At the DFT-HSE06 level, Ni₄TiGeO₈ (F4̄3m) shows a calculated band gap of 4.2 eV.

According to DFT-HSE06, KMo3Se3 (P63/m) has a calculated band gap of 0.0 eV.